Formula & Case & Theory & Remark & Result \\
\hline
V_O + N near the interface of m-HfO$_{2}$(001) on amorphous SiO$_{2}$ & d = 2.5 Å from interface 1 into m-HfO$_{2}$ & r2SCAN & one site in one model; includes a wider rearrangement of the stack; not checked against measurements & binding energy (positive if bound) relative to a free N atom (Fermi level at the VBM of monoclinic HfO2) 2.67 eV \\
bismuth cluster (n = 3) on a bare RuO$_{2}$(110) substrate & most stable structure located, not reacted with the substrate & r²SCAN+rVV10 & this method missed its lab check; the slab's magnetism may be an artefact & average adatom–adatom binding energy per atom of the cluster, isolated-adatom reference (positive = attractive) 0.41 eV; energy required to detach a single atom from the cluster onto the bare surface as an isolated adatom 0.34 eV; binding energy per atom relative to free atoms (positive = bound) 2.87 eV \\
hexagonal GaN & Zn$_\text{Ga}$–Li$_\text{Ga}$, net spin moment: 2 μB for charge +1, 1 μB for charge 0 & HISS & such values missed their lab check & emission FWHM at 0 K for electron capture in charge state +1 0.54 eV \\
aqueous-phase Ti–O bond breaking by the OH⁻ anion in titanium silicate modeled by the TiF$_{3}$-OSi(OH)$_{3}$ cluster & 3 additional explicit water molecules, 1 M etchant, hydrolysis & ωB97M-V/SMD//B3LYP-D4 & this method missed its lab check; the metal has fewer neighbors than in many solids, so may react far more easily than its film; the metal may hold too few waters; ωB97M-V's barriers on metals are below measured ones; forms with a further bridge, which can be much lower, were left out & Δ‡G at 25 °C (greatest increase from the reactants or any preceding local minimum) 24.7 kJ mol⁻¹; decadic logarithm of the Eyring–Polanyi rate per bond in s⁻¹ at 25 °C with etchant at 1 mol dm⁻³ 8.5 \\
4H-SiC & defect pair of vanadium incorporated on the silicon sublattice and boron incorporated on the carbon sublattice, 4H polytype, charge 0, on the C site with 4 Si at 1.89 Å and the Si site with 4 C at 1.88 to 1.89 Å, atom: C with 3 Si at 1.88 to 1.89 Å and 1 V at 1.94 Å, 1.9 Å from the defect & r2SCAN & - & C Bader charge q (ground state) -2.40 e; change in C Bader charge relative to the perfect crystal 0.33 e \\
reactant complex of the gas-phase ligand exchange Hf(N(CH3)2)4 + SiCl4 → Hf(N(CH3)2)3Cl + SiCl3N(CH3)2 & spin-zero state & ωB97M-V//ωB97X-D3(BJ) & not checked against measurements & 298 K enthalpy referenced to the isolated reactants -58.6 kJ mol⁻¹ \\
amorphous Ga-Zn oxide (Ga:Zn = 5:1) & Ga atom (neighbours O at 1.87, 1.91, 1.93, 1.97 and 1.98 Å; nearest metal Ga at 2.82 Å), defect-free, quenched sample 7 & r²SCAN ΔSCF & not checked against measurements; a learned potential made the glass & Ga 2p core-level binding energy shift relative to the Ga average in the defect-free film 0.10 eV \\
amorphous In-Zn-O with In:Zn = 2:1 & O atom (bonded to 3 In and 1 Zn at 1.89 to 2.27 Å), no defects, quench #7 & r²SCAN with semicore states & such values missed their lab check; a learned potential made the glass & ¹⁷O QCC (C_Q) -2.20 MHz \\